Calculated properties

rev-vdW-DF2//r²SCAN+rVV10 predicts that the reaction Ti* + ZrCl4(g) → [1 Zr in Ti's place]* + TiCl4(g) at a top Ti atom (originally bonded to 5 O) on (110) face of rutile TiO2 without adsorbates (surface unit cell of 1.15 nm²) (remark: not checked against measurements; sensitive to the slab's thickness) has a reaction energy of the conversion of 0.10 eV.

rev-vdW-DF2//r²SCAN+rVV10 gives the reaction Ni* + AlCl3(g) → [1 Al in Ni's place, with 1 Cl adsorbed]* + NiCl2(g) at a top Ni atom (originally bonded to 5 O) on clean NiO(100) slab (surface unit cell of 1.38 nm²) (remark: not checked against measurements) a reaction energy of the conversion of -1.19 eV.

r²SCAN+rVV10 gives the reaction Mg* + TiF4(g) → [1 Ti in Mg's place, with 2 F adsorbed]* + MgF2(g) at a top Mg atom (originally bonded to 5 O) on clean MgO(100) slab (surface unit cell of 1.41 nm²) (remark: not checked against measurements) a reaction energy of the conversion of 1.01 eV.

r²SCAN+rVV10 gives the reaction Y* + SiF4(g) → [1 Si in Y's place, with 1 F adsorbed]* + YF3(g) at a top Y atom (originally bonded to 5 O) on clean Y2O3(111) surface of the bixbyite phase (surface unit cell of 1.94 nm²) (remark: not checked against measurements) a reaction energy of the conversion of 0.56 eV.

HSE06-D3(BJ)//r²SCAN+rVV10 gives the reaction Al* + NbCl5(g) → [1 Nb in Al's place, with 2 Cl adsorbed]* + AlCl3(g) at a top Al atom (originally bonded to 3 O) on pristine amorphous Al2O3 surface (surface unit cell of 1.11 nm²) (remark: not checked against measurements; one patch of a glass that a learned potential made) a reaction energy of the conversion of -1.96 eV.

HSE06-D3(BJ)//r²SCAN+rVV10 predicts that the reaction Zn* + TaF5(g) → [1 Ta in Zn's place, with 3 F adsorbed]* + ZnF2(g) at a top Zn atom (originally bonded to 3 O) on pristine wurtzite ZnO(10-10) (surface unit cell of 1.34 nm²) (remark: not checked against measurements) has a reaction energy of the conversion of -0.57 eV.

HSE06-D3(BJ)//r²SCAN+rVV10 predicts that the reaction Hf* + 2 AlCl3(g) → [2 Al in Hf's place, with 2 Cl adsorbed]* + HfCl4(g) at a top Hf atom (originally bonded to 6 O) on pristine monoclinic HfO2(-111) (surface unit cell of 1.31 nm²) (remark: not checked against measurements) has a reaction energy of the conversion of -3.30 eV.

r²SCAN+rVV10 predicts that the reaction In* + HfCl4(g) → [1 Hf in In's place, with 1 Cl adsorbed]* + InCl3(g) at a top In atom (originally bonded to 5 O) on clean In2O3(111) surface of the bixbyite phase (surface unit cell of 1.78 nm²) (remark: not checked against measurements) has a reaction energy of the conversion of -2.11 eV.

RPBE//r²SCAN+rVV10 predicts that the reaction Ga* + TaF5(g) → [1 Ta in Ga's place, with 2 F adsorbed]* + GaF3(g) at a top Ga atom (originally bonded to 3 O) on Ga2O3(010) (β phase, bare surface) (surface unit cell of 1.37 nm²) (remark: not checked against measurements; the surface is metastable, as it has a lower form) has a reaction energy of the conversion of -1.45 eV.

RPBE//r²SCAN+rVV10 predicts that the reaction Sc* + TiCl4(g) → [1 Ti in Sc's place, with 1 Cl adsorbed]* + ScCl3(g) at a top Sc atom (originally bonded to 5 O) on bare bixbyite Sc2O3(111) (1.67 nm² cell) (remark: not checked against measurements) has a reaction energy of the conversion of -0.62 eV.

r²SCAN+rVV10 gives the reaction Zr* + 2 Ga(CH3)3(g) → [2 Ga in Zr's place, with 2 CH3 adsorbed]* + Zr(CH3)4(g) at a top Zr atom (originally bonded to 6 O) on pristine monoclinic ZrO2(-111) (surface unit cell of 1.33 nm²) (remark: not checked against measurements) a reaction energy of the conversion of 3.16 eV.

r²SCAN+rVV10 predicts that the reaction Sn* + TiF4(g) → [1 Ti in Sn's place]* + SnF4(g) at a top Sn atom (originally bonded to 5 O) on (110) face of rutile SnO2 without adsorbates (surface unit cell of 1.29 nm²) (remark: not checked against measurements; sensitive to the slab's thickness) has a reaction energy of the conversion of 1.77 eV.

HSE06-D3(BJ)//r²SCAN+rVV10 predicts that the reaction La* + NbF5(g) → [1 Nb in La's place, with 2 F adsorbed]* + LaF3(g) at a top La atom (originally bonded to 6 O) on adsorbate-free hexagonal La2O3(0001) surface (surface unit cell of 1.20 nm²) (remark: not checked against measurements) has a reaction energy of the conversion of -1.95 eV.

HSE06-D3(BJ)//r²SCAN+rVV10 predicts that the reaction Fe* + NbF5(g) → [1 Nb in Fe's place, with 2 F adsorbed]* + FeF3(g) at a top Fe atom (originally bonded to 5 O) on bare α-Fe2O3(01-12) (1.35 nm² cell) (remark: not checked against measurements) has a reaction energy of the conversion of -0.50 eV.

RPBE//r²SCAN+rVV10 gives the reaction Ca* + AlCl3(g) → [1 Al in Ca's place, with 1 Cl adsorbed]* + CaCl2(g) at a top Ca atom (originally bonded to 5 O) on clean CaO(100) slab (surface unit cell of 1.37 nm²) (remark: not checked against measurements) a reaction energy of the conversion of -1.06 eV.

rev-vdW-DF2//r²SCAN+rVV10 gives the reaction Cu* + NbF5(g) → [1 Nb in Cu's place, with 3 F adsorbed]* + CuF2(g) at a top Cu atom (originally bonded to 3 O) on clean CuO(111) slab (surface unit cell of 1.39 nm²) (remark: not checked against measurements; its electronic state is in doubt; r2SCAN+rVV10 distorts this crystal's cell) a reaction energy of the conversion of 1.91 eV.